Crystal; System; Method; Remark; Result
surface of dried amorphous SiO2, with exposed Si atoms under strain and 1.4 free OH per square nanometre; C atom (bonded to 2 H, C and S) of intact adsorbed HexSH, surface coverage 0.69 nm⁻²; PBEsol ΔSCF on r2SCAN+rVV10 geometries; "its lab check passed, but had no case like this; one small patch, and a learned potential made the glass; the surface is metastable, as it has a lower form"; C 1s binding energy (referenced to the vacuum level of the adsorbate-free surface, calibrated to one measured line) 292.11 eV
Si(100)(2×1) with 0.5 ML OH and 0.5 ML H paired on each dimer, with OH confined to one side of the row; "C atom (in C2H4O; bonded to 3 H and C) of reacted MeCHO (inserted into a surface Si-Si bond), surface coverage 0.85 nm⁻²"; PBEsol ΔSCF on r2SCAN+rVV10 geometries; other products may be lower; C 1s binding energy (referenced to the vacuum level of the adsorbate-free surface, calibrated to one measured line) 289.34 eV
bare Mo(110); "C atom (in CH3; bonded to 3 H, and to 3 Mo of the surface) of the adsorbed product of the step NMe2* → NMe* + CH3* (earlier: NMe2 is adsorbed alone), coverage 0.89 per nm²"; r2SCAN ΔSCF on r2SCAN+rVV10 geometries; "its lab check passed, but had no case like this; the product may have lower forms"; C 1s binding energy (referenced to the Fermi level, calibrated to one measured line) 284.24 eV
(-111)-oriented monoclinic HfO2 after surface hydroxylation (2.3 × 10¹⁴ terminal and 2.3 × 10¹⁴ bridging OH groups/cm²); C atom (bonded to 2 H, C and Ru) of intact adsorbed (2,4-dimethylpentadienyl)(ethylcyclopentadienyl)ruthenium, surface coverage 0.76 nm⁻²; HSE06 ΔSCF on r2SCAN+rVV10 geometries; its lab check passed, but had no case like this; C 1s binding energy (referenced to the vacuum level of the adsorbate-free surface, calibrated to one measured line) 288.96 eV